Relaxed structures from a DFT study of these cases:
- H2 adsorbed on AlN(0001), with NH2 on three in four of the top Al atoms and NH3 on the rest, carrying the product of N-H* + Ru(EtCp)(NC4H4) → N-Ru(EtCp)* + pyrrole
- the reaction Ru(EtCp)* + H2 → RuH(EtCp)* + H* (with that H on an atom that held the fragment) on AlN(0001), with NH2 on three in four of the top Al atoms and NH3 on the rest, carrying the product of N-H* + Ru(EtCp)(NC4H4) → N-Ru(EtCp)* + pyrrole
- the reaction Ru(EtCp)* + H2 → RuH* + EtCpH on AlN(0001), with NH2 on three in four of the top Al atoms and NH3 on the rest, carrying the product of N-H* + Ru(EtCp)(NC4H4) → N-Ru(EtCp)* + pyrrole

They can include metastable forms and reference structures, such as a clean host or a free molecule. Learned potentials proposed many of the starting structures, and made any amorphous part.

A slab (Al48C7H44N60Ru), relaxed in r2SCAN+rVV10 with the first 57 atoms held:
160
Lattice="10.7517 0 0 -5.3759 9.3113 0 0 0 30" pbc="T T F"
H 1.787 0.009 6
H -0.886 1.552 6
H 1.786 3.095 6
H 7.163 3.113 6
H 4.49 4.656 6
H 1.787 6.216 6
H 7.163 6.199 6
H -0.885 7.759 6
H 1.787 9.303 6
N 7.169 0.002 7.022
N 4.48 1.552 7.023
N 9.854 1.552 7.022
N 1.793 3.106 7.022
N 7.169 3.103 7.022
N -0.896 4.656 7.023
N 4.478 4.656 7.022
N -3.583 6.209 7.023
N 1.793 6.206 7.022
N -0.897 7.76 7.023
N 4.48 7.759 7.023
N -3.583 9.31 7.023
Al 3.621 0.063 7.587
Al 0.896 1.552 7.617
Al 6.199 1.552 7.587
Al 3.62 3.04 7.587
Al -1.755 3.167 7.587
Al 0.823 4.656 7.587
Al 6.272 4.656 7.617
Al -1.755 6.144 7.587
Al 3.62 6.271 7.587
Al 0.896 7.76 7.617
Al 6.199 7.759 7.587
Al 3.621 9.248 7.587
N 3.584 0 9.482
N 8.96 0 9.482
N 0.896 1.552 9.482
N 6.272 1.552 9.482
N -1.792 3.104 9.482
N 3.584 3.104 9.482
N 0.896 4.656 9.482
N 6.272 4.656 9.482
N -1.792 6.208 9.482
N 3.584 6.208 9.482
N -4.48 7.759 9.482
N 0.896 7.759 9.482
Al 1.792 0 10.07
Al 7.168 0 10.07
Al -0.896 1.552 10.07
Al 4.48 1.552 10.07
Al 1.792 3.104 10.07
Al 7.168 3.104 10.07
Al -0.896 4.656 10.07
Al 4.48 4.656 10.07
Al -3.584 6.208 10.07
Al 1.792 6.208 10.07
Al -0.896 7.759 10.07
Al 4.48 7.759 10.07
N 1.789 0.009 11.947
N -0.892 1.551 11.945
N 7.166 6.202 11.946
N -0.889 7.76 11.948
N 4.48 1.552 11.961
N 1.787 3.104 11.952
N 7.164 3.106 11.952
N -0.896 4.654 11.957
N 4.481 4.652 11.951
N 1.79 6.214 11.953
N 4.481 7.754 11.954
N 1.791 9.31 11.952
Al 8.964 0.003 12.557
Al 0.891 1.556 12.587
Al 6.277 1.553 12.568
Al 3.575 3.107 12.568
Al 8.957 3.094 12.565
Al 0.9 4.66 12.566
Al 6.269 4.655 12.581
Al -1.794 6.213 12.556
Al 3.583 6.199 12.565
Al -4.47 7.761 12.551
Al 0.899 7.763 12.584
Al -1.796 9.305 12.557
N 8.954 3.094 14.441
N -1.791 6.219 14.434
N -4.463 7.764 14.424
N -1.797 9.301 14.437
N 3.596 9.301 14.431
N 6.275 1.549 14.461
N 0.888 1.56 14.464
N 3.568 3.098 14.454
N 0.896 4.673 14.451
N 6.264 4.661 14.459
N 3.586 6.195 14.45
N 0.905 7.772 14.469
Al 4.475 1.542 14.971
Al -0.907 4.654 14.965
Al 4.497 7.752 14.964
Al 1.784 0.011 15.06
Al 7.203 0.014 15.066
Al 9.838 1.539 15.126
Al 1.767 3.11 15.087
Al 7.171 3.114 15.092
Al 4.481 4.639 15.085
Al -3.583 6.212 15.06
Al 1.799 6.221 15.079
Al -0.888 7.762 15.068
N 7.37 0.03 16.949
N 1.842 0.125 16.925
N 4.311 1.53 16.914
N 1.622 3.206 16.926
N 7.198 3.246 16.922
N 4.492 4.478 16.933
N -1.001 4.681 16.895
N 7.074 6.238 16.922
N 1.886 6.345 16.931
N -0.856 7.701 16.933
N 4.64 7.665 16.881
N 9.816 1.51 16.959
H 3.366 1.109 17.12
H 5.504 7.112 17.114
H 4.393 2.504 17.236
H -1.903 4.239 17.151
H -0.976 5.657 17.224
H 0.994 0.587 17.255
H -0.165 2.095 17.276
H -0.236 4.126 17.284
H 7.101 5.275 17.257
H 3.812 7.26 17.312
H 1.92 8.364 17.251
H 4.73 8.611 17.282
H 6.623 0.536 17.405
H 4.984 0.96 17.407
H 6.305 3.429 17.364
H 1.735 4.102 17.377
H 3.618 4.259 17.39
H 2.601 5.801 17.393
H -2.893 6.685 17.384
H 0.017 7.983 17.359
H -1.576 8.224 17.417
H -3.531 8.55 17.417
H 7.721 2.571 17.474
H 5.031 5.1 17.521
H 1.053 6.315 17.503
H 1.876 2.469 17.567
Ru 8.804 0.775 18.485
H -2.064 4.193 19.286
H 6.577 2.913 19.92
H -5.184 9 20.034
C 9.961 0.134 20.118
H 3.222 7.647 20.073
C 3.336 8.72 20.141
C 7.665 0.358 20.298
C 9.683 1.525 20.276
C 8.245 1.67 20.334
H -0.341 2.321 20.35
C 8.263 4.208 20.289
H 6.607 0.14 20.352
H 7.626 5.089 20.375
C 7.472 2.934 20.551
H -1.67 4.317 21.003
H 7.109 2.941 21.588

A slab (Al48C7H46N60Ru), relaxed in r2SCAN+rVV10 with the first 57 atoms held:
162
Lattice="10.7517 0 0 -5.3759 9.3113 0 0 0 30" pbc="T T F"
H 1.787 0.009 6
H -0.886 1.552 6
H 1.786 3.095 6
H 7.163 3.113 6
H 4.49 4.656 6
H 1.787 6.216 6
H 7.163 6.199 6
H -0.885 7.759 6
H 1.787 9.303 6
N 7.169 0.002 7.022
N 4.48 1.552 7.023
N 9.854 1.552 7.022
N 1.793 3.106 7.022
N 7.169 3.103 7.022
N -0.896 4.656 7.023
N 4.478 4.656 7.022
N -3.583 6.209 7.023
N 1.793 6.206 7.022
N -0.897 7.76 7.023
N 4.48 7.759 7.023
N -3.583 9.31 7.023
Al 3.621 0.063 7.587
Al 0.896 1.552 7.617
Al 6.199 1.552 7.587
Al 3.62 3.04 7.587
Al -1.755 3.167 7.587
Al 0.823 4.656 7.587
Al 6.272 4.656 7.617
Al -1.755 6.144 7.587
Al 3.62 6.271 7.587
Al 0.896 7.76 7.617
Al 6.199 7.759 7.587
Al 3.621 9.248 7.587
N 3.584 0 9.482
N 8.96 0 9.482
N 0.896 1.552 9.482
N 6.272 1.552 9.482
N -1.792 3.104 9.482
N 3.584 3.104 9.482
N 0.896 4.656 9.482
N 6.272 4.656 9.482
N -1.792 6.208 9.482
N 3.584 6.208 9.482
N -4.48 7.759 9.482
N 0.896 7.759 9.482
Al 1.792 0 10.07
Al 7.168 0 10.07
Al -0.896 1.552 10.07
Al 4.48 1.552 10.07
Al 1.792 3.104 10.07
Al 7.168 3.104 10.07
Al -0.896 4.656 10.07
Al 4.48 4.656 10.07
Al -3.584 6.208 10.07
Al 1.792 6.208 10.07
Al -0.896 7.759 10.07
Al 4.48 7.759 10.07
N 1.789 0.009 11.947
N -0.892 1.551 11.945
N 7.166 6.202 11.946
N -0.888 7.76 11.948
N 4.48 1.552 11.961
N 1.787 3.104 11.952
N 7.164 3.106 11.952
N -0.896 4.654 11.957
N 4.481 4.652 11.951
N 1.791 6.214 11.952
N 4.481 7.754 11.954
N 1.792 9.31 11.952
Al 8.964 0.003 12.557
Al 0.89 1.556 12.587
Al 6.278 1.553 12.568
Al 3.576 3.107 12.567
Al 8.957 3.094 12.565
Al 0.9 4.66 12.565
Al 6.269 4.655 12.582
Al -1.794 6.213 12.556
Al 3.583 6.199 12.565
Al -4.471 7.761 12.55
Al 0.899 7.763 12.584
Al -1.796 9.305 12.557
N 8.954 3.095 14.441
N -1.791 6.219 14.434
N -4.463 7.764 14.424
N -1.797 9.301 14.437
N 3.596 9.301 14.432
N 6.275 1.55 14.461
N 0.887 1.56 14.464
N 3.568 3.098 14.453
N 0.896 4.673 14.45
N 6.264 4.661 14.459
N 3.586 6.194 14.451
N 0.906 7.773 14.469
Al 4.475 1.542 14.97
Al -0.906 4.654 14.965
Al 4.497 7.752 14.964
Al 1.784 0.01 15.058
Al 7.204 0.014 15.068
Al 9.838 1.539 15.127
Al 1.767 3.111 15.086
Al 7.171 3.114 15.093
Al 4.481 4.638 15.086
Al -3.582 6.211 15.06
Al 1.8 6.221 15.079
Al -0.888 7.763 15.068
N 1.838 0.122 16.924
N 4.312 1.525 16.911
N 1.622 3.207 16.926
N 7.204 3.244 16.924
N 4.495 4.475 16.934
N -0.998 4.683 16.894
N 7.076 6.236 16.922
N 1.89 6.346 16.931
N -0.856 7.7 16.934
N 4.64 7.662 16.88
N 7.37 0.034 16.951
N 9.817 1.51 16.959
H 3.365 1.109 17.116
H 5.502 7.105 17.114
H 0.986 0.582 17.248
H 4.399 2.495 17.24
H -1.899 4.243 17.153
H -0.971 5.66 17.222
H -0.162 2.093 17.277
H -0.232 4.128 17.282
H 7.104 5.271 17.254
H 3.809 7.262 17.311
H 1.909 8.373 17.262
H 4.736 8.607 17.282
H 6.634 0.558 17.405
H 4.979 0.946 17.402
H 6.314 3.417 17.375
H 1.739 4.102 17.376
H 3.626 4.253 17.398
H 2.608 5.799 17.386
H -2.891 6.682 17.383
H 0.018 7.979 17.36
H -1.575 8.221 17.421
H -3.538 8.545 17.413
H 7.74 2.572 17.469
H 5.041 5.092 17.52
H 1.059 6.309 17.506
H 1.88 2.472 17.567
Ru 8.814 0.765 18.487
H -1.991 4.171 19.294
H 2.484 1.086 19.483
H 6.625 2.932 19.934
H 5.557 8.939 20.03
C 9.959 0.092 20.117
H 2.757 1.438 20.08
H 3.187 7.631 20.066
C 3.321 8.702 20.138
C 7.668 0.359 20.299
C 9.708 1.488 20.283
C 8.273 1.659 20.34
C -2.415 4.196 20.297
H 6.606 0.161 20.355
H -0.301 2.269 20.359
H 7.715 5.089 20.381
C 7.523 2.937 20.562
H -1.594 4.292 21.01
H 7.166 2.949 21.6

A slab (Al48C7H46N60Ru), relaxed in r2SCAN+rVV10 with the first 57 atoms held:
162
Lattice="10.7517 0 0 -5.3759 9.3113 0 0 0 30" pbc="T T F"
H 1.787 0.009 6
H -0.886 1.552 6
H 1.786 3.095 6
H 7.163 3.113 6
H 4.49 4.656 6
H 1.787 6.216 6
H 7.163 6.199 6
H -0.885 7.759 6
H 1.787 9.303 6
N 7.169 0.002 7.022
N 4.48 1.552 7.023
N 9.854 1.552 7.022
N 1.793 3.106 7.022
N 7.169 3.103 7.022
N -0.896 4.656 7.023
N 4.478 4.656 7.022
N -3.583 6.209 7.023
N 1.793 6.206 7.022
N -0.897 7.76 7.023
N 4.48 7.759 7.023
N -3.583 9.31 7.023
Al 3.621 0.063 7.587
Al 0.896 1.552 7.617
Al 6.199 1.552 7.587
Al 3.62 3.04 7.587
Al -1.755 3.167 7.587
Al 0.823 4.656 7.587
Al 6.272 4.656 7.617
Al -1.755 6.144 7.587
Al 3.62 6.271 7.587
Al 0.896 7.76 7.617
Al 6.199 7.759 7.587
Al 3.621 9.248 7.587
N 3.584 0 9.482
N 8.96 0 9.482
N 0.896 1.552 9.482
N 6.272 1.552 9.482
N -1.792 3.104 9.482
N 3.584 3.104 9.482
N 0.896 4.656 9.482
N 6.272 4.656 9.482
N -1.792 6.208 9.482
N 3.584 6.208 9.482
N -4.48 7.759 9.482
N 0.896 7.759 9.482
Al 1.792 0 10.07
Al 7.168 0 10.07
Al -0.896 1.552 10.07
Al 4.48 1.552 10.07
Al 1.792 3.104 10.07
Al 7.168 3.104 10.07
Al -0.896 4.656 10.07
Al 4.48 4.656 10.07
Al -3.584 6.208 10.07
Al 1.792 6.208 10.07
Al -0.896 7.759 10.07
Al 4.48 7.759 10.07
N 1.79 0.01 11.949
N -0.89 1.551 11.947
N 7.164 3.106 11.949
N 4.482 4.654 11.948
N 7.168 6.203 11.945
N -0.89 7.761 11.949
N 4.479 1.553 11.963
N 1.788 3.101 11.952
N -0.895 4.654 11.959
N 1.789 6.212 11.952
N 4.481 7.756 11.952
N 1.791 9.308 11.952
Al 8.964 0.003 12.558
Al 0.891 1.555 12.595
Al 6.279 1.553 12.563
Al 3.576 3.111 12.566
Al 8.956 3.093 12.563
Al 0.902 4.655 12.567
Al 6.27 4.656 12.579
Al -1.794 6.213 12.556
Al 3.583 6.202 12.561
Al -4.471 7.761 12.55
Al 0.897 7.761 12.583
Al -1.798 9.305 12.562
N 8.952 3.093 14.439
N -1.788 6.218 14.437
N 3.585 6.2 14.441
N -4.464 7.762 14.42
N -1.795 9.303 14.448
N 3.591 9.302 14.434
N 6.277 1.55 14.452
N 0.887 1.559 14.476
N 3.571 3.108 14.452
N 0.899 4.66 14.455
N 6.267 4.662 14.453
N 0.9 7.767 14.468
Al 4.476 1.552 14.953
Al -0.905 4.649 14.956
Al 4.497 7.753 14.963
Al 1.784 0.005 15.081
Al 7.195 0.012 15.06
Al 9.833 1.538 15.128
Al 1.776 3.104 15.101
Al 7.169 3.114 15.088
Al 4.482 4.65 15.086
Al -3.584 6.212 15.056
Al 1.799 6.215 15.074
Al -0.888 7.761 15.077
N 1.801 0.056 16.935
N 4.436 1.566 16.905
N 7.153 3.25 16.919
N 4.492 4.567 16.922
N -0.985 4.658 16.892
N 7.082 6.24 16.919
N 1.913 6.292 16.925
N -0.86 7.69 16.943
N 4.609 7.663 16.884
N 1.943 9.307 16.944
N 9.763 1.51 16.961
N 1.768 3.094 16.954
H -1.875 4.194 17.149
H 5.484 7.139 17.123
H 3.595 2.084 17.184
H -0.981 5.635 17.219
H 1.969 8.307 17.188
H 0.935 0.49 17.254
H 4.34 0.621 17.27
H 5.259 2.039 17.279
H -0.222 2.075 17.316
H 6.292 3.605 17.321
H -0.209 4.13 17.286
H 7.103 5.282 17.262
H 2.642 5.683 17.285
H 3.791 7.209 17.289
H 4.657 8.606 17.297
H 6.47 0.337 17.375
H 3.78 4.076 17.439
H -2.875 6.678 17.369
H 0.006 7.881 17.427
H -3.592 8.459 17.383
H 1.681 2.262 17.519
H 7.604 2.585 17.544
H 1.8 3.916 17.536
H 5.004 5.187 17.531
H 1.102 6.204 17.521
H -1.604 8.124 17.476
Ru 8.704 0.794 18.474
H 2.597 0.874 19.347
H -2.084 4.221 19.274
H 6.513 2.998 19.888
H 2.812 1.137 20.013
C 9.82 0.128 20.127
H 3.034 7.679 20.055
C 3.176 8.748 20.132
H 5.415 8.968 20.053
H 6.464 0.23 20.311
C 7.529 0.415 20.27
C 9.579 1.527 20.283
C 8.146 1.711 20.314
C 8.23 4.248 20.271
H 7.615 5.146 20.349
H -0.423 2.3 20.372
C 7.404 2.995 20.525
H -1.709 4.337 20.995
H 7.035 3.011 21.559

A slab (Al48C7H44N60Ru), relaxed in r2SCAN+rVV10 with the first 57 atoms held:
160
Lattice="10.7517 0 0 -5.3759 9.3113 0 0 0 30" pbc="T T F"
H 1.787 0.009 6
H -0.886 1.552 6
H 1.786 3.095 6
H 7.163 3.113 6
H 4.49 4.656 6
H 1.787 6.216 6
H 7.163 6.199 6
H -0.885 7.759 6
H 1.787 9.303 6
N 7.169 0.002 7.022
N 4.48 1.552 7.023
N 9.854 1.552 7.022
N 1.793 3.106 7.022
N 7.169 3.103 7.022
N -0.896 4.656 7.023
N 4.478 4.656 7.022
N -3.583 6.209 7.023
N 1.793 6.206 7.022
N -0.897 7.76 7.023
N 4.48 7.759 7.023
N -3.583 9.31 7.023
Al 3.621 0.063 7.587
Al 0.896 1.552 7.617
Al 6.199 1.552 7.587
Al 3.62 3.04 7.587
Al -1.755 3.167 7.587
Al 0.823 4.656 7.587
Al 6.272 4.656 7.617
Al -1.755 6.144 7.587
Al 3.62 6.271 7.587
Al 0.896 7.76 7.617
Al 6.199 7.759 7.587
Al 3.621 9.248 7.587
N 3.584 0 9.482
N 8.96 0 9.482
N 0.896 1.552 9.482
N 6.272 1.552 9.482
N -1.792 3.104 9.482
N 3.584 3.104 9.482
N 0.896 4.656 9.482
N 6.272 4.656 9.482
N -1.792 6.208 9.482
N 3.584 6.208 9.482
N -4.48 7.759 9.482
N 0.896 7.759 9.482
Al 1.792 0 10.07
Al 7.168 0 10.07
Al -0.896 1.552 10.07
Al 4.48 1.552 10.07
Al 1.792 3.104 10.07
Al 7.168 3.104 10.07
Al -0.896 4.656 10.07
Al 4.48 4.656 10.07
Al -3.584 6.208 10.07
Al 1.792 6.208 10.07
Al -0.896 7.759 10.07
Al 4.48 7.759 10.07
N 1.789 0.009 11.947
N -0.892 1.551 11.946
N 7.166 6.202 11.946
N -0.889 7.76 11.948
N 4.48 1.552 11.961
N 1.787 3.103 11.952
N 7.163 3.106 11.952
N -0.896 4.654 11.957
N 4.481 4.652 11.951
N 1.79 6.214 11.952
N 4.481 7.754 11.954
N 1.791 9.31 11.952
Al 8.964 0.003 12.557
Al 0.89 1.556 12.587
Al 6.277 1.553 12.568
Al 3.575 3.107 12.568
Al 8.956 3.094 12.565
Al 0.9 4.66 12.565
Al 6.269 4.655 12.582
Al -1.794 6.213 12.556
Al 3.582 6.199 12.565
Al -4.471 7.761 12.551
Al 0.899 7.763 12.584
Al -1.796 9.305 12.557
N 8.954 3.095 14.441
N -1.791 6.219 14.434
N -4.463 7.764 14.424
N -1.797 9.301 14.437
N 3.595 9.301 14.432
N 6.275 1.549 14.461
N 0.887 1.56 14.465
N 3.568 3.098 14.454
N 0.896 4.673 14.451
N 6.264 4.661 14.459
N 3.586 6.194 14.45
N 0.905 7.773 14.469
Al 4.475 1.542 14.971
Al -0.907 4.654 14.965
Al 4.497 7.752 14.964
Al 1.784 0.01 15.06
Al 7.203 0.014 15.067
Al 9.837 1.539 15.126
Al 1.766 3.111 15.087
Al 7.17 3.114 15.092
Al 4.48 4.638 15.085
Al -3.583 6.211 15.06
Al 1.799 6.221 15.078
Al -0.888 7.762 15.068
N 1.842 0.123 16.925
N 4.312 1.528 16.913
N 1.622 3.203 16.927
N 7.2 3.244 16.922
N 4.495 4.477 16.934
N -0.999 4.681 16.896
N 7.075 6.236 16.922
N 1.889 6.345 16.931
N -0.857 7.7 16.933
N 4.641 7.665 16.88
N 7.37 0.03 16.951
N 9.814 1.51 16.959
H 3.367 1.109 17.12
H 5.503 7.11 17.115
H 4.397 2.501 17.237
H -1.899 4.237 17.153
H -0.975 5.658 17.224
H 0.993 0.583 17.255
H -0.165 2.092 17.277
H -0.231 4.128 17.283
H 7.104 5.272 17.255
H 3.811 7.265 17.314
H 1.915 8.366 17.256
H 4.736 8.611 17.279
H 6.629 0.545 17.407
H 4.985 0.954 17.403
H 6.31 3.423 17.371
H 1.743 4.095 17.384
H 3.625 4.259 17.398
H 2.608 5.799 17.386
H -2.892 6.684 17.382
H 0.018 7.976 17.36
H -1.574 8.224 17.418
H -3.529 8.548 17.417
H 7.73 2.57 17.47
H 5.041 5.096 17.518
H 1.058 6.305 17.506
H 1.873 2.46 17.563
Ru 8.808 0.771 18.486
H -2.121 4.189 19.279
H 6.547 2.878 19.933
H -5.169 9.019 20.035
C 9.971 0.142 20.121
H 3.253 7.639 20.075
C 3.354 8.713 20.143
C 7.672 0.338 20.301
C 9.675 1.529 20.278
C 8.235 1.657 20.336
C 8.219 4.196 20.288
H 6.616 0.108 20.358
H -0.359 2.333 20.35
H 7.571 5.069 20.384
C 7.447 2.912 20.557
H -1.707 4.314 20.992
H 7.093 2.915 21.596

A slab (Al48C7H46N60Ru), relaxed in r2SCAN+rVV10 with the first 57 atoms held:
162
Lattice="10.7517 0 0 -5.3759 9.3113 0 0 0 30" pbc="T T F"
H 1.787 0.009 6
H -0.886 1.552 6
H 1.786 3.095 6
H 7.163 3.113 6
H 4.49 4.656 6
H 1.787 6.216 6
H 7.163 6.199 6
H -0.885 7.759 6
H 1.787 9.303 6
N 7.169 0.002 7.022
N 4.48 1.552 7.023
N 9.854 1.552 7.022
N 1.793 3.106 7.022
N 7.169 3.103 7.022
N -0.896 4.656 7.023
N 4.478 4.656 7.022
N -3.583 6.209 7.023
N 1.793 6.206 7.022
N -0.897 7.76 7.023
N 4.48 7.759 7.023
N -3.583 9.31 7.023
Al 3.621 0.063 7.587
Al 0.896 1.552 7.617
Al 6.199 1.552 7.587
Al 3.62 3.04 7.587
Al -1.755 3.167 7.587
Al 0.823 4.656 7.587
Al 6.272 4.656 7.617
Al -1.755 6.144 7.587
Al 3.62 6.271 7.587
Al 0.896 7.76 7.617
Al 6.199 7.759 7.587
Al 3.621 9.248 7.587
N 3.584 0 9.482
N 8.96 0 9.482
N 0.896 1.552 9.482
N 6.272 1.552 9.482
N -1.792 3.104 9.482
N 3.584 3.104 9.482
N 0.896 4.656 9.482
N 6.272 4.656 9.482
N -1.792 6.208 9.482
N 3.584 6.208 9.482
N -4.48 7.759 9.482
N 0.896 7.759 9.482
Al 1.792 0 10.07
Al 7.168 0 10.07
Al -0.896 1.552 10.07
Al 4.48 1.552 10.07
Al 1.792 3.104 10.07
Al 7.168 3.104 10.07
Al -0.896 4.656 10.07
Al 4.48 4.656 10.07
Al -3.584 6.208 10.07
Al 1.792 6.208 10.07
Al -0.896 7.759 10.07
Al 4.48 7.759 10.07
N 1.79 0.008 11.946
N -0.892 1.551 11.946
N 7.167 6.202 11.947
N -0.888 7.759 11.949
N 4.48 1.552 11.961
N 1.787 3.105 11.952
N 7.164 3.106 11.952
N -0.896 4.654 11.957
N 4.481 4.652 11.95
N 1.79 6.214 11.953
N 4.481 7.754 11.954
N 1.791 9.31 11.952
Al -4.471 7.761 12.55
Al 8.963 0.002 12.556
Al 0.892 1.557 12.584
Al 6.278 1.553 12.569
Al 3.576 3.107 12.567
Al 8.957 3.096 12.565
Al 0.899 4.66 12.569
Al 6.269 4.655 12.581
Al -1.793 6.212 12.558
Al 3.582 6.199 12.565
Al 0.899 7.764 12.585
Al -1.796 9.304 12.556
N 8.955 3.096 14.441
N -1.79 6.217 14.437
N -4.464 7.765 14.423
N -1.797 9.299 14.435
N 3.594 9.3 14.43
N 6.276 1.55 14.462
N 0.891 1.56 14.46
N 3.569 3.098 14.452
N 0.894 4.674 14.456
N 6.264 4.661 14.458
N 3.586 6.195 14.45
N 0.906 7.774 14.471
Al 4.475 1.542 14.968
Al -0.908 4.652 14.978
Al 4.496 7.752 14.964
Al 1.785 0.01 15.057
Al 7.203 0.016 15.073
Al 9.841 1.538 15.112
Al 1.769 3.11 15.087
Al 7.172 3.115 15.093
Al 4.48 4.638 15.085
Al -3.584 6.212 15.058
Al 1.8 6.222 15.082
Al -0.888 7.762 15.068
N 1.847 0.122 16.923
N 4.305 1.517 16.905
N 9.839 1.508 16.941
N 1.628 3.207 16.927
N 7.193 3.256 16.923
N 4.491 4.479 16.931
N -0.997 4.679 16.915
N 7.077 6.24 16.921
N 1.894 6.352 16.934
N -0.851 7.697 16.934
N 4.639 7.673 16.882
N 7.374 0.05 16.959
H 3.357 1.095 17.107
H 5.498 7.114 17.117
H -0.139 2.097 17.245
H 4.388 2.483 17.243
H -1.893 4.238 17.188
H 7.111 5.272 17.243
H -0.966 5.657 17.237
H 1.002 0.584 17.259
H 6.29 3.444 17.343
H -0.226 4.127 17.297
H 3.808 7.282 17.322
H 0.028 7.981 17.346
H 1.919 8.391 17.278
H 4.747 8.621 17.27
H 6.639 0.576 17.412
H 4.973 0.939 17.397
H 1.745 4.104 17.373
H 3.626 4.243 17.394
H 2.615 5.806 17.388
H -2.883 6.683 17.372
H -1.563 8.224 17.425
H -3.522 8.547 17.416
H 7.703 2.584 17.493
H 5.028 5.097 17.523
H 1.065 6.316 17.512
H 1.892 2.473 17.569
Ru 8.83 0.817 18.478
H 5.743 2.463 19.282
H 5.969 6.058 19.468
H 0.372 9.207 19.591
H 4.326 1.828 20.135
H 5.573 5.909 20.083
H 5.366 8.795 20.13
C 9.846 0.089 20.173
C 9.802 1.518 20.239
C 5.41 1.95 20.188
H 2.84 7.847 20.216
C 3.124 8.89 20.225
C 6.109 0.604 20.35
C 7.604 0.686 20.277
C 8.41 1.88 20.251
H -0.106 2.192 20.289
H 8.026 2.89 20.269
H 5.631 2.606 21.031
H 5.815 0.165 21.311

A slab (Al48C7H46N60Ru), relaxed in r2SCAN+rVV10 with the first 57 atoms held:
162
Lattice="10.7517 0 0 -5.3759 9.3113 0 0 0 30" pbc="T T F"
H 1.787 0.009 6
H -0.886 1.552 6
H 1.786 3.095 6
H 7.163 3.113 6
H 4.49 4.656 6
H 1.787 6.216 6
H 7.163 6.199 6
H -0.885 7.759 6
H 1.787 9.303 6
N 7.169 0.002 7.022
N 4.48 1.552 7.023
N 9.854 1.552 7.022
N 1.793 3.106 7.022
N 7.169 3.103 7.022
N -0.896 4.656 7.023
N 4.478 4.656 7.022
N -3.583 6.209 7.023
N 1.793 6.206 7.022
N -0.897 7.76 7.023
N 4.48 7.759 7.023
N -3.583 9.31 7.023
Al 3.621 0.063 7.587
Al 0.896 1.552 7.617
Al 6.199 1.552 7.587
Al 3.62 3.04 7.587
Al -1.755 3.167 7.587
Al 0.823 4.656 7.587
Al 6.272 4.656 7.617
Al -1.755 6.144 7.587
Al 3.62 6.271 7.587
Al 0.896 7.76 7.617
Al 6.199 7.759 7.587
Al 3.621 9.248 7.587
N 3.584 0 9.482
N 8.96 0 9.482
N 0.896 1.552 9.482
N 6.272 1.552 9.482
N -1.792 3.104 9.482
N 3.584 3.104 9.482
N 0.896 4.656 9.482
N 6.272 4.656 9.482
N -1.792 6.208 9.482
N 3.584 6.208 9.482
N -4.48 7.759 9.482
N 0.896 7.759 9.482
Al 1.792 0 10.07
Al 7.168 0 10.07
Al -0.896 1.552 10.07
Al 4.48 1.552 10.07
Al 1.792 3.104 10.07
Al 7.168 3.104 10.07
Al -0.896 4.656 10.07
Al 4.48 4.656 10.07
Al -3.584 6.208 10.07
Al 1.792 6.208 10.07
Al -0.896 7.759 10.07
Al 4.48 7.759 10.07
N 1.79 0.009 11.947
N -0.891 1.551 11.945
N 7.166 6.202 11.946
N -0.888 7.76 11.948
N 7.168 -0.001 11.952
N 4.48 1.553 11.961
N 1.787 3.104 11.952
N 7.164 3.106 11.952
N -0.896 4.654 11.957
N 4.481 4.652 11.951
N 1.791 6.214 11.952
N 4.482 7.754 11.954
Al 8.964 0.003 12.557
Al 0.891 1.557 12.587
Al 6.278 1.553 12.569
Al 3.576 3.107 12.568
Al 8.957 3.094 12.565
Al 0.901 4.66 12.565
Al 6.269 4.655 12.582
Al -1.794 6.213 12.555
Al 3.583 6.199 12.565
Al -4.47 7.761 12.55
Al 0.899 7.763 12.583
Al -1.796 9.305 12.557
N 8.955 3.095 14.441
N -1.791 6.219 14.433
N -4.463 7.764 14.424
N -1.797 9.301 14.437
N 3.596 9.301 14.432
N 6.275 1.55 14.462
N 0.887 1.56 14.465
N 3.568 3.098 14.454
N 0.897 4.673 14.45
N 6.264 4.66 14.459
N 3.587 6.194 14.45
N 0.906 7.773 14.468
Al 4.475 1.542 14.971
Al -0.906 4.654 14.964
Al 4.497 7.752 14.963
Al 1.785 0.01 15.059
Al 7.204 0.013 15.067
Al 9.838 1.539 15.128
Al 1.767 3.111 15.087
Al 7.171 3.115 15.093
Al 4.481 4.638 15.086
Al -3.582 6.212 15.061
Al 1.801 6.221 15.079
Al -0.888 7.762 15.066
N 1.843 0.125 16.924
N 4.311 1.527 16.913
N 1.621 3.209 16.927
N 7.206 3.245 16.925
N 4.497 4.475 16.934
N -0.996 4.686 16.893
N 7.075 6.236 16.923
N 1.89 6.348 16.93
N -0.86 7.701 16.932
N 4.641 7.667 16.879
N 7.365 0.04 16.95
N 9.818 1.51 16.961
H 3.363 1.109 17.118
H 5.5 7.108 17.115
H 4.397 2.5 17.237
H -1.897 4.246 17.155
H -0.97 5.664 17.218
H 0.996 0.59 17.253
H -0.162 2.093 17.278
H -0.228 4.133 17.281
H 7.108 5.272 17.254
H 3.807 7.276 17.313
H 1.893 8.384 17.271
H 4.744 8.614 17.274
H 6.637 0.582 17.395
H 4.98 0.952 17.406
H 6.316 3.417 17.376
H 1.74 4.105 17.375
H 3.626 4.264 17.398
H 2.608 5.81 17.393
H -2.894 6.686 17.383
H 0.012 7.986 17.359
H -1.58 8.229 17.41
H -3.532 8.552 17.419
H 7.745 2.577 17.47
H 5.046 5.093 17.516
H 1.062 6.322 17.509
H 1.879 2.473 17.568
Ru 8.81 0.767 18.486
H -1.887 4.178 19.311
H -0.177 6.65 19.62
H 6.686 2.998 19.919
H 5.525 8.891 20.028
C 9.939 0.068 20.117
H 0.405 6.644 20.084
H 3.125 7.642 20.068
C 3.285 8.708 20.142
C 7.656 0.391 20.298
C 9.723 1.471 20.28
C 8.293 1.677 20.337
C -2.323 4.209 20.309
H 6.589 0.22 20.354
H -0.267 2.233 20.355
H -2.917 5.121 20.393
C 7.576 2.974 20.557
H -1.507 4.276 21.031
H 7.207 2.991 21.591
